Compound  Symmetry  Case  Functional  Remark  Result
TaRh<sub>5</sub>Ga<sub>4</sub> intermetallic  P4/mmm  (110) face, 4.1 Å thick film  r²SCAN  -  mean density of states in a window of roughly ±0.2 eV centred on E<sub>F</sub> 0.454 states/eV per atom
Mg<sub>2</sub>CuAl intermetallic  P6<sub>3</sub>/mmc  -  PBEsol  -  mean density of states in a window of roughly ±0.2 eV centred on E<sub>F</sub> 0.268 states/eV per atom
KTlAu<sub>2</sub>Te<sub>2</sub> (potassium thallium gold telluride)  P-3m1  -  PBEsol  -  mean density of states in a window of roughly ±0.2 eV centred on E<sub>F</sub> 0.044 states/eV per atom; Hill-averaged shear modulus G<sub>H</sub> 14.80 GPa; aggregate Young's modulus Y (VRH) 38.97 GPa; C11 90.90 GPa; C12 61.03 GPa; C13 15.98 GPa
Pt<sub>2</sub>Cu intermetallic  -  (001) slab, t ≈ 11 Å, outermost Pt atoms replaced with Pd  PBEsol  -  mean density of states in a window of roughly ±0.2 eV centred on E<sub>F</sub> 1.263 states/eV per atom
Ti<sub>2</sub>Cr intermetallic  I4/mmm  -  TM  -  mean density of states in a window of roughly ±0.2 eV centred on E<sub>F</sub> 1.679 states/eV per atom; average Fermi velocity 2.423 10⁵ m/s
Pt<sub>2</sub>PdSn<sub>6</sub> intermetallic  P-3m1  (10-10) face, 7.9 Å thick film  PBEsol  doubtful  mean density of states in a window of roughly ±0.2 eV centred on E<sub>F</sub> 0.551 states/eV per atom
VRu<sub>3</sub> intermetallic  P6<sub>3</sub>/mmc  (10-10) face, 4.7 Å thick film  PBEsol  -  mean density of states in a window of roughly ±0.2 eV centred on E<sub>F</sub> 1.460 states/eV per atom
Pd<sub>6</sub>Au<sub>5</sub>In intermetallic  Immm  (001) face, 6.2 Å thick film  r2SCAN+SOC  doubtful  mean density of states in a window of roughly ±0.2 eV centred on E<sub>F</sub> 0.378 states/eV per atom
Ta<sub>5</sub>Co intermetallic  Cmmm  -  N12  -  mean density of states in a window of roughly ±0.2 eV centred on E<sub>F</sub> 0.963 states/eV per atom
RuCo2PtAl4  R-3m  (11-20) surface, 8.3 Å film  HSE06  doubtful  mean density of states in a window of roughly ±0.2 eV centred on E<sub>F</sub> 0.300 states/eV per atom
Hf<sub>2</sub>Ni<sub>2</sub>Sn intermetallic  P4<sub>2</sub>/mnm  (100) face, 14.0 Å thick film  r²SCAN  -  mean density of states in a window of roughly ±0.2 eV centred on E<sub>F</sub> 0.570 states/eV per atom
LaScPt<sub>2</sub>Ge<sub>2</sub> (lanthanum scandium platinum germanide)  P-3m1  (10-10) face, 3.8 Å thick film  vdW-DF-C09  -  mean density of states in a window of roughly ±0.2 eV centred on E<sub>F</sub> 1.210 states/eV per atom
Pd<sub>3</sub>Au<sub>2</sub>In<sub>2</sub>Sn intermetallic  R3m  (11-20) face, 6.6 Å thick film  HSE06  doubtful  mean density of states in a window of roughly ±0.2 eV centred on E<sub>F</sub> 0.417 states/eV per atom
LaAgAl<sub>4</sub>Ge<sub>2</sub> (lanthanum silver aluminum germanide)  R-3m  -  PBEsol  -  mean density of states in a window of roughly ±0.2 eV centred on E<sub>F</sub> 0.240 states/eV per atom; Hill-averaged shear modulus G<sub>H</sub> 42.63 GPa; aggregate Young's modulus Y (VRH) 108.9 GPa; C11 146.0 GPa; C12 51.99 GPa; C13 48.92 GPa
(110) ordered Ta<sub>0.8</sub>Nb<sub>0.2</sub>W surface  P4/mmm  9.1 Å thick film  PBEsol  -  mean density of states in a window of roughly ±0.2 eV centred on E<sub>F</sub> 0.754 states/eV per atom
CaCuAl intermetallic  I4/mmm  (100) face, 6.5 Å thick film  PBEsol  doubtful  mean density of states in a window of roughly ±0.2 eV centred on E<sub>F</sub> 0.407 states/eV per atom
CuTiGe (copper titanium germanide)  Pnma  (010) face, 3.8 Å thick film  r2SCAN+SOC  -  mean density of states in a window of roughly ±0.2 eV centred on E<sub>F</sub> 0.904 states/eV per atom
Ba<sub>6</sub>Pt<sub>2</sub>Au intermetallic  P-31m  (10-10) face, 20.5 Å thick film  WC  -  mean density of states in a window of roughly ±0.2 eV centred on E<sub>F</sub> 0.598 states/eV per atom
(100) FeCuCa<sub>2</sub>O<sub>3</sub>Se surface  P4/nmm  5.7 Å thick film  HSE06  -  mean density of states in a window of roughly ±0.2 eV centred on E<sub>F</sub> 0.065 states/eV per atom; maximum spin magnetic moment on a single atom 3.934 μ_B
Ir<sub>3</sub>CuZn<sub>4</sub> intermetallic  I4/mmm  -  SG4  -  mean density of states in a window of roughly ±0.2 eV centred on E<sub>F</sub> 0.401 states/eV per atom
Ni4CuSe8  F-43m  (001) surface, 9.9 Å film  r²SCAN  -  mean density of states in a window of roughly ±0.2 eV centred on E<sub>F</sub> 0.498 states/eV per atom
ZrCu<sub>3</sub> intermetallic  P6<sub>3</sub>/mmc  -  PBEsol  -  mean density of states in a window of roughly ±0.2 eV centred on E<sub>F</sub> 0.730 states/eV per atom
CaIrCoSi<sub>2</sub> (calcium iridium cobalt silicide)  I-4m2  (100) face, 7.9 Å thick film  r²SCAN  -  mean density of states in a window of roughly ±0.2 eV centred on E<sub>F</sub> 0.489 states/eV per atom
LaAg<sub>2</sub>Al<sub>2</sub> intermetallic  P4/nmm  -  HSEsol  -  mean density of states in a window of roughly ±0.2 eV centred on E<sub>F</sub> 0.525 states/eV per atom